KLiZnTe₂ (I4̄m2) by r2SCAN -> magnetic moment 0.0 Bohr magnetons per atom
Sr₄NiRe₂O₁₂ (R3̄m) by r2SCAN (remark: the magnetic order is undecided) -> largest atom-resolved magnetic moment 1.67 μ_B, saturation magnetisation μ_0M_s 0.00 T, energy gain of the FM state over the most stable alternative spin configuration 0.0 meV per magnetic atom
In₃₁AsSe₃₂S₁₆ (Cm) by HSEsol -> magnetic moment 0.0 Bohr magnetons per atom
GeBrF (Pnma) by r2SCAN+rVV10 -> density 4.04 g/cm3, E_hull (compound itself excluded from the hull) 66 meV atom⁻¹, cohesion energy 3.47 eV/atom
CuAuS (Cmcm) by r2SCAN (remark: with spin-orbit coupling) -> E_hull (compound itself excluded from the hull) 48 meV atom⁻¹
Gd₃Zn₁₁ (Immm), (010) surface by r2SCAN -> surface energy σ 1.3 J/m2
AgIn₃As₂Te₂ (C2) by r2SCAN+rVV10 -> magnetic moment 0.0 Bohr magnetons per atom
Y4ScSi2B8 (P4/mbm) by r2SCAN -> modulus of rigidity (G) 115 GPa, Young modulus 269 GPa
HoTiTaO6 (P21/c) by r2SCAN -> ΔEf -3.5 eV/atom
YNiZn (Pnma), (210) surface, spin polarisation off by r2SCAN -> work function 3.6 eV
Hf2CoSi2 (C2/m) by r2SCAN -> largest atom-resolved magnetic moment 0.81 μ_B, saturation magnetisation μ_0M_s 0.00 T, unsigned degree of spin polarisation at EF 0.00 %, energy gain of the FM state over the most stable alternative spin configuration -11 meV per magnetic atom
SrLa₂Ta₂N₆ (I4/mmm) by r2SCAN -> magnetic moment 0.0 Bohr magnetons per atom